Calculated properties

We ran r2SCAN on Ge on P's site at the P core of the 30° Shockley partial in BP [F-43m, cubic] (Burgers vector 1/6⟨112⟩, line along ⟨110⟩, glide plane (111), core structure: glide set, with its core atoms paired along the line, one defect per 12.8 Å of line) and found that its nearest-neighbour distance of Ge in the bulk, charge state -1 is 2.04 Å and its net charge on the germanium atom from Löwdin population analysis, for the bulk defect with total charge -1 is 0.44 e.